Calculated properties

Within DFT-PBE, pyrite-type silica [Pa3̄] (at 8 GPa) is found to have a cell parameter a of 4.451 angstrom, a density ρ of 4.525 g/cm^3 and an average nearest-neighbor distance of 1.819 angstrom. When SiO2 (amorphous, fused quartz glass) at ambient pressure is measured, the density is 2.2 g/cm³ (293 K).

trigonal ZrSi₅C₆ [P3m1] was studied in WC, where its computed minimum vertical band gap equals 0.711 eV.